We ran PBEsol on the (001) surface of Ni3Si4 in C2/m (13.5 Å film) and found that its density of states within about 0.2 eV of the Fermi level is 0.326 states/eV per atom.
When AgPt2Mo in P4/mmm, no. 123 is calculated with r2SCAN, the density of states within about 0.4 eV of the Fermi level is 0.564 states/eV per atom.
When a N dopant on a P site (N_P) (next to 3 Nb and 3 Ta) in MoNbTaP3 in P3m1, no. 156 (on 1 of 12 sublattice sites) is calculated with optB86b-vdW (remark: doubtful: it includes the strain energy of another functional's geometry), the substitution energy is 0.98 eV.
We ran HSE06 on FeRuP4 in P2/m, no. 10 and found that its electron effective mass is 0.74 m_e.
We ran r2SCAN on InAl3Ge4O14 in R-3m, no. 166 and found that its volume is 9.6 Å³/atom.
We ran PBEsol on neutral Zr on the Sc site (Zr_Sc) in FeZr2Sc in P4mm, no. 99 (calculated in a cell of 32 atoms) and found that its density of states within about 0.4 eV of the Fermi level is 1.089 states/eV per atom.
We ran HSE06 on Eu2CN2Cl2 in C2/m, no. 12 and found that its magnetic moment is 2.00 μB/atom.
When MoTaTi2S8 in Imm2, no. 44 is calculated with rev-vdW-DF2, the density of states within about 0.4 eV of the Fermi level is 0.446 states/eV per atom.
We ran r2SCAN+D3(BJ) on a neutral vacant Hf site (Va_Hf) (site 3 of 3) in Ti2Hf3S2Se8 in P3m1, no. 156 (calculated in a cell of 45 atoms) and found that its calculated gap between filled and empty levels is 0.000 eV.
When a film with its surfaces parallel to the (110) planes of FeLiCs2Cl6 (thickness of about 14 Å, with substitution of the outermost Cl by I) is calculated with HSE06, the magnetic moment is 0.47 μB/atom.
When Ga substituting for Al in ScCu4Al in F-43m (1 in 4) is calculated with MACE-MPA-0 (machine-learned potential), the substitution energy is 0.11 eV.
We ran r2SCAN on a neutral vacant Ta site (Va_Ta) (next to 12 Co, 1 Mo and 3 Nb) in Co8MoNbTa2 in P3m1, no. 156 (calculated in a cell of 36 atoms) and found that its density of states within about 0.4 eV of the Fermi level is 1.095 states/eV per atom, its spin polarisation near the Fermi level is -23.55 %, its net spin moment of the cell is 37.07 μB and its largest spin moment on one atom is 1.681 μB.
We ran PBEsol+DMFT on the Nb2Mg2O7 (110) surface in C2/m, no. 12 (10.4 Å thick film) and found that its largest lasting moment of a d shell in the paramagnet is 0.000 μB and its largest instantaneous moment of a d shell is 1.391 μB.
We ran MACE-MPA-0+D3(BJ) (machine-learned potential) on Al4ZnAs4Se in R3m, no. 160 and found that its shear modulus (Hill average) is 33.96 GPa, its Young's modulus (Hill average) is 89.75 GPa, its elastic constant C11 is 137.5 GPa, its elastic constant C12 is 61.77 GPa, its elastic constant C13 is 51.45 GPa and its elastic constant C33 is 148.9 GPa.
In experiments on GeO2 (P41212), a = 4.99, c = 7.06 Å (α-cristobalite type). In experiments on GeO2 (amorphous), the density is 3.64 g/cm³. We ran r2SCAN on α-cristobalite germanium dioxide and found that its lattice constant a is 4.981 Å, its lattice constant c is 7.102 Å, its density is 3.944 g/cm³, its mean distance to the nearest neighbour is 1.749 Å and its shortest distance between two atoms is 1.749 Å.
When the PdGdSb2 (100) surface in P4/nmm, no. 129 (8.8 Å thick film) is calculated with r2SCAN (remark: doubtful: it includes the strain energy of another functional's geometry), the surface energy is 0.91 J/m2.
When neutral P on the As site (P_As) (next to 4 Nb and 2 Ta) in Nb4Ta2As3P3 in C2, no. 5 (calculated in a cell of 36 atoms) is calculated with r2SCAN, the mean outward shift of the defect site's first shell of neighbours is -0.043 Å and the largest shift of a host atom is 0.044 Å.
We ran PBEsol+DMFT on a Cr dopant on a Mn site (Cr_Mn) in CoMnB2 in Pmc21, no. 26 (dopant: Cr, 25%) and found that its largest lasting moment of a d shell in the paramagnet is 0.864 μB and its largest instantaneous moment of a d shell is 2.076 μB.
When a Cd dopant on a Hg site (Cd_Hg) (site 2 of 3) in ordered Mg0.25Hg0.75Te in R3m, no. 160 (dopant: Cd, 8.33%) is calculated with PBEsol, the calculated gap between filled and empty levels is 0.000 eV.
We ran HSE06 on the (11-20) surface of LuScO3 in P63/mmc (5.3 Å film) and found that its surface energy is 1.48 J/m2.
We ran HSE06 on the VSrO3 (010) surface in P21/m, no. 11 (4.0 Å thick film) and found that its mean distance to the nearest neighbour is 1.877 Å, its distance between the film's outermost nuclei is 2.117 Å and its shortest distance between two atoms is 1.705 Å.
We ran r2SCAN+D3(BJ) on a Cr dopant on a Mo site (Cr_Mo) (next to 6 S) in Mo3NbS7Se in Pm, no. 6 (on 1 of 6 sublattice sites) and found that its density of states within about 0.4 eV of the Fermi level is 0.211 states/eV per atom, its spin polarisation near the Fermi level is -29.37 %, its net spin moment of the cell is 1.28 μB and its largest spin moment on one atom is 1.883 μB.
When neutral Pt on the Ti site (Pt_Ti) in Pt2TiZrSi2 in P-4m2, no. 115 (relative to the pure elements, supercell of 48 atoms) is calculated with PBEsol, the formation energy is 4.13 eV.
When a neutral vacant Ag site (Va_Ag) (site 3 of 5) in Sn3Ag5Au3Pd in P3m1, no. 156 (relative to the pure elements, supercell of 48 atoms) is calculated with r2SCAN, the formation energy is 1.13 eV.